Computed values

N on O's site next to N on O's site in HfZrO4 in Pc (polar orthorhombic phase, Hf and Zr in alternate (001) planes, charge +3, spin 1/2, on the O site with 2 Hf and 1 Zr at a mean 2.11 Å and the O site with 2 Hf and 2 Zr at a mean 2.19 Å, about C1 symmetry, nucleus: Hf with 6 O at 1.96 to 2.35 Å and 2 N at 2.21 to 2.70 Å, 2.7 Å from the atom with the most spin) was studied in HSE06 (remark: the isotropic part lacks core polarization), where its Hf-177 isotropic HFCC equals 67.3 MHz and its ¹⁷⁷Hf dipolar HFC A_dip (A∥ = A_iso + 2A_dip) equals 6.69 MHz.